First-principles data

| Crystal | Space group | Functional | Remark | Result |
|---|---|---|---|---|
| Y2ScSi2 | P4/mbm | r2SCAN meta-GGA | - | real part of the relative permittivity at 633 nm 7.1; imaginary part of the dielectric constant at a wavelength of 633 nm 16 |
| La5P6Sr | C2/m | r2SCAN+rVV10 | metallic, and in good metals electrons carry most of the heat | K/G 2.02; longitudinal acoustic velocity 4.96 km s⁻¹; S-wave velocity V_S 2.71 km s⁻¹; average elastic wave velocity v_m 3.03 km s⁻¹; θ_Debye 297 K; κ_L,min 0.63 W m-1 K-1 |